Computed values

c-Si, substitutional Ga atom next to an interstitial Cr atom (Ga_Si–Crᵢ), charge +1, spin 2, about Cs symmetry, nucleus: Si with 3 Si at 2.35 to 2.38 Å, 1 Ga at 2.53 Å and 1 Cr at 2.66 Å, 2.66 Å from the atom with the most spin, mean of 2 alike / HSE06 (remark: the isotropic part lacks core polarization) / principal ²⁹Si hyperfine value (smallest in size) 3.90 MHz / principal ²⁹Si hyperfine value (middle in size) 7.88 MHz / principal ²⁹Si hyperfine value (largest in size) 12.8 MHz
4H-SiC, vanadium at the Si position next to the C vacancy, 4H polytype, charge -2, spin 1/2, on the hexagonal site of C and the quasi-cubic site of Si, about Cs symmetry, nucleus: Si with 3 C at 1.91 to 1.92 Å and 1 V at 2.49 Å, 2.49 Å from the atom with the most spin / HSE06 (remark: the isotropic part lacks core polarization) / principal ²⁹Si hyperfine value (smallest in size) 124 MHz / principal ²⁹Si hyperfine value (middle in size) 126 MHz / principal ²⁹Si hyperfine value (largest in size) 156 MHz